When an O atom (bonded to C and Si, and to Hf of the surface; one of 3 alike) of intact adsorbed Si(OEt)4 on bare monoclinic HfO2(-111) (coverage 0.76 per nm²) is calculated with HSE06 ΔSCF on r²SCAN+rVV10 geometries (remark: not checked against measurements), the core-level O 1s binding-energy shift (relative to O bonded to C and Si in gaseous Si(OEt)4) is 0.28 eV. We ran PBEsol ΔSCF on HSE06+D3(BJ) geometries on an O atom (bonded to 1 O at 1.46 Å and 2 Hf at 2.25 to 2.26 Å; 0.0 Å from the defect's centre; 1.5 Å into the amorphous HfO2 from the interface) at an O dangling bond (backed by three Hf) (charge +1; 1.5 Å into the amorphous HfO2 from the interface) in a stack of amorphous HfO2 film on a monolayer of MoS2 (remark: atoms' shifts narrowly missed their lab check; one small model of the interface; the defect has rebonded away from its first site) and found that its core-level O 1s binding-energy shift (relative to the same atom without the defect) is 1.19 eV, its initial-state part of the O 1s shift (relative to the same atom without the defect) is 2.07 eV and its final-state (screening) part of the O 1s shift (relative to the same atom without the defect) is -0.88 eV. When an O atom (in C5H7O2; bonded to C, and to Al of the surface; accepting an H bond from O; one of 2 alike) of reacted acetylacetone (enol) (split into C5H7O2 (on Al) and H (on O)) on clean (1-102)-oriented α-Al2O3 surface (surface coverage 0.82 nm⁻²) is calculated with PBEsol ΔSCF on r²SCAN+rVV10 geometries (remark: not checked against measurements; other products may be lower), the core-level O 1s binding-energy shift (relative to O bonded to C in gaseous Hacac) is -0.28 eV. We ran PBEsol ΔSCF on r²SCAN geometries on C_O-Nb_Zr in monoclinic ZrO2 (space group P21/c) (charge -1, on the O site with 4 Zr at 2.15 to 2.27 Å, atom: O with 2 Zr at 2.02 to 2.04 Å and 1 Nb at 2.28 Å, 2.3 Å from the defect) (remark: such values missed their lab check) and found that its core-level O 1s binding-energy shift (relative to the same site in the perfect crystal) is -0.34 eV and its core-level O 1s binding-energy shift (relative to the mean over O's sites in the perfect crystal) is -0.56 eV. We ran r²SCAN ΔSCF on HSE06 geometries on an O atom (bonded to 1 Al at 1.74 Å and 2 In at 2.08 to 2.20 Å; 3.1 Å from the defect's centre; 0.1 Å into the bixbyite In2O3 from the interface) at an O vacancy with added F (charge +1; 1.4 Å into the amorphous Al2O3 from the interface) in a stack of bixbyite In2O3(001) capped with amorphous Al2O3 (remark: atoms' shifts narrowly missed their lab check; one small model of the interface) and found that its core-level O 1s binding-energy shift (relative to the same atom without the defect) is 0.74 eV. We ran r²SCAN ΔSCF on HSE06 geometries on an O atom (bonded to 3 Al at 1.75 to 2.01 Å; 3.2 Å from the defect's centre; 3.0 Å into the amorphous Al2O3 from the interface) at an O vacancy with added S (charge +2; 5.6 Å into the amorphous Al2O3 from the interface) in a stack of a-Al2O3-coated a-InGaZnO4 (remark: atoms' shifts narrowly missed their lab check; one small model of the interface; includes a wider rearrangement of the stack) and found that its core-level O 1s binding-energy shift (relative to the mean line inside the amorphous Al2O3 without the defect) is 0.32 eV.